compound & symmetry & method & remark & ΔH$_f$ [eV per atom] \\
\hline
Mo$_2$Se$_3$Te & #156 & DFT (LDA) & doubtful: it includes the strain energy of another functional's geometry & -0.6 \\
P$_2$Te$_3$ & #14 & PBE+D3(BJ) & - & 0.2 \\